Computed values

orthorhombic CdMg<sub>3</sub>Se<sub>4</sub> (space group Pmn2<sub>1</sub>)
functional: HSE06+D3
formation energy per atom: -1.23 eV per atom

monoclinic MgBaLiSiN<sub>3</sub> (space group C2/m)
functional: r²SCAN+rVV10
formation energy per atom: -1.12 eV per atom

monoclinic AlBeCdAgS<sub>4</sub> (space group Pc)
functional: r²SCAN+rVV10
formation energy per atom: -0.94 eV per atom

triclinic Mo<sub>3</sub>K<sub>7</sub>O<sub>13</sub> (space group P1)
functional: r²SCAN+U
formation energy per atom: -2.07 eV per atom